{"formula": "triclinic CuPtF6", "sg": "P-1", "xc": "r²SCAN and HSE06", "static εr": 5}
{"formula": "trigonal ZnSnWO6", "sg": "P-31c", "xc": "DFT (r2SCAN)", "static εr": 29}